First-principles data

## CdIn2GeAs4 (P-42m, #111)
r2SCAN+rVV10 results
calculated band-gap energy: 0.00 eV

## Cd4AlPTe4 (I-4, #82)
r2SCAN+rVV10 results
calculated band-gap energy: 1.42 eV

## CaSn2Se4F2 (P-3m1, #164)
r2SCAN results
calculated band-gap energy: 0.99 eV

## TiTa2O7 (P-1, #2)
r2SCAN+rVV10 results
calculated band-gap energy: 3.22 eV